Calculations on TmOBr [P4/nmm] (temperature: 300) with Boltzmann equation in r²SCAN+D4 yield a mean lattice thermal conductivity at 300 K by the Boltzmann equation in r2SCAN of 5.92 W/(m K), a lattice thermal conductivity in its worst direction at 300 K by the Boltzmann equation in r2SCAN of 0.68 W/(m K), a ratio of the lattice thermal conductivity in r2SCAN with dispersion forces at 300 K in the best direction to that in the worst of 12.5, a mean width of the phonons, as a share of their frequency, in r2SCAN with dispersion forces at 300 K of 1.8 % and a share of the lattice thermal conductivity that is tunnelling between modes at 300 K by the Boltzmann equation in r2SCAN of 2.00 %.